formula; symmetry; theory; density of states within about 0.2 eV of the Fermi level [states/eV per atom]; mean Fermi velocity [10⁵ m/s]
B2 MgAu; Pm-3m; RPBE; 0.295; 13.27